Compound	Space group	Method	Remark	Formation energy per atom [eV atom⁻¹]
Bi₆Ca₄O₁₃	Amm2, no. 38	r2SCAN+D3(BJ)	doubtful: it includes the strain energy of another functional's geometry	-2.06
Al₂ZnPtSr	I4mm, no. 107	SCAN	doubtful: it includes the strain energy of another functional's geometry	-0.79
NaK₃H₂O₂Cl₂	Pm, no. 6	HSE06 hybrid DFT	doubtful: it includes the strain energy of another functional's geometry	-1.62
PdSnTe2	R-3m	PET-OMAD-S (machine-learned potential)	-	-0.28
Rh4GaAl3	P4/mmm	MS1	-	-1.11
SnAu₂S₃	Cc, no. 9	HSE06 hybrid DFT	-	-0.14
Au₂AgMg₃Ca₆	Cmmm, no. 65	AM05	-	-0.32
RhScS	F4̄3m, no. 216	DFT (PBEsol)	-	-1.08
In₄BAs₃Sb₂	Cm, no. 8	PET-MAD-S 1.6+D3(BJ) (machine-learned potential)	-	-0.12
Au₃PdSc₂	P4mm, no. 99	MACE-MPA-0 (machine-learned potential)	-	-0.84
AcLaTl2Se3S	Pm	HSE06 hybrid DFT	-	-1.63
SnLaSbSe₆	P312, no. 149	DFT (PBEsol)	-	-0.54
LiBSnO₄	I4̄, no. 82	DFT (PBEsol)	-	-2.05
La₆As₂Se₃S	C2, no. 5	PET-OMat-S (machine-learned potential)	-	-1.91
Ru₃Ti	P6₃/mmc, no. 194	HSE06 hybrid DFT	-	-0.24
Al₂Li₂SeTe₃	P3m1, no. 156	rVV10	-	-0.16
In₆NP₂As₃	P3m1, no. 156	PET-OMat-S (machine-learned potential)	-	-0.08
Sr2CdI6	C2/m	r2SCAN meta-GGA	doubtful: it includes the strain energy of another functional's geometry	-1.68
SnSrNaK	F4̄3m, no. 216	PET-MAD-S 1.6 (machine-learned potential)	-	-0.39
Ga₃Co₂Mn	P4/mmm, no. 123	HSE06 hybrid DFT	doubtful	-0.14
Co₂NiSi₂	P3m1, no. 156	DFT-LDA	-	-0.49
InNiAuPd	Pmmm, no. 47	MS-B86bl	-	-0.27
Lu2PtAl	Amm2	HSE06 hybrid DFT	-	-0.93
Pt₃Te₅Se	R3, no. 146	vdW-DF-cx	-	-0.37
LiY₃Mg₂	P4/mmm, no. 123	HSE06 hybrid DFT	-	-0.05
AgScS₂	P3m1, no. 156	DFT-LDA	-	-1.33
CsRb2Bi	Fm-3m	MS2	-	-0.34
PbGe₅	Imm2, no. 44	SevenNet-0 (machine-learned potential)	-	0.10
Co₄Cu₃Ge₂	P3̄m1, no. 164	r2SCAN meta-GGA	doubtful	0.07
ordered Sr₀.₈Ca₀.₂O	I4/m, no. 87	DFT (PBEsol)	-	-2.84
NiPt₃Fe₂	C2/m, no. 12	PET-OMat-S (machine-learned potential)	-	-0.21
BeMg₃P₂O	P4/mmm, no. 123	DFT (PBEsol)	-	-0.82